glassy As34Se32S34 (at.%) | r²SCAN+rVV10 (remark: a learned potential made the glass) | high-frequency dielectric constant: 6.86 | zero-frequency dielectric constant: 11.0